Simulation summary

the HfTa₂Nb₂W₁₂Os₂(10-11) surface (R-3m) was studied in r2SCAN meta-GGA, where its surface energy σ equals 3.53 J/m^2.
the SrPt₅Ge₂(121) surface (Immm) was studied in r2SCAN meta-GGA, where its surface energy σ equals 1.11 J/m^2.
Within r2SCAN meta-GGA, the monoclinic double perovskite Sr₂YNbO₆(110) surface is found to have a surface energy σ of 1.16 J/m^2.
the Co₁₆Si₇BP₈(10-2) surface (P1) (non-spin-polarized) was studied in r2SCAN meta-GGA, where its surface energy σ equals 2.18 J/m^2.